MVS run on PdGeO3 (#12) finished: conduction-band effective mass = 1.36 m_e
DFT (r2SCAN) run on Ag3VS3Te (#160) (remark: doubtful) finished: conduction-band effective mass = 3.91 m_e
DFT (PBEsol) run on Au2ScInS4 (#17) (remark: doubtful: it relaxed to a cell whose proportions differ from the given one's by over 8%) finished: conduction-band effective mass = 0.99 m_e
rVV10 run on C6H11NO2 (#2), +1% uniaxial strain along [010] (remark: doubtful: a label or description may not fit the structure that was computed) finished: conduction-band effective mass = 2.65 m_e
r2SCAN+D3(BJ) run on C10H20MgO12 (#2), at 0.5 GPa finished: conduction-band effective mass = 2.03 m_e
DFT (PBEsol) run on NaHCl2 (#58), +1.5% uniaxial strain along [010] finished: conduction-band effective mass = 0.42 m_e
revTPSS run on Pb2Sn3O8 (C2/m) finished: conduction-band effective mass = 0.37 m_e
HSE06+D3 run on C7H5P (#7) finished: conduction-band effective mass = 2.21 m_e